First-principles data

- (100)-oriented BaAgSF surface [#129], 16.8 Å film: AM05 (remark: doubtful: it includes the strain energy of another functional's geometry) E_surf 0.63 J/m²
- W4SSe6Te [#156], Br_Te defect, 1 in 4: r2SCAN+D3(BJ) computed HOMO-LUMO gap 0.000 eV